HfZrS4 in C2/m by r2SCAN+D3(BJ) → a-axis lattice constant 13.29 angstrom, unit cell dimension b 3.645 angstrom, lattice constant c 6.313 angstrom, angle β between the conventional lattice vectors a and c 118.3 °
WN in P63/mmc by DFT-PBE → a-axis lattice constant 2.857 angstrom, lattice constant c 11.62 angstrom